K2SrNiF6 (potassium strontium nickel fluoride) [Pmmn] by r2SCAN+U -> nearest-neighbour Ni–F distance 2.00 angstrom, nearest-neighbour Sr–F distance 2.35 angstrom, nearest-neighbour K–F distance 2.69 angstrom
YbPdGe2 (ytterbium palladium germanide) [Immm] by DFT-r2SCAN -> number of electrons in occupied 5d states per Yb atom 1.9, occupied Yb 5d band center relative to the Fermi level -3.94 eV, number of electrons in occupied 4f states per Yb atom 13.7, occupied Yb 4f band center relative to the Fermi level -0.30 eV, number of electrons in occupied 4d states per Pd atom 9.2, occupied Pd 4d band center relative to the Fermi level -3.97 eV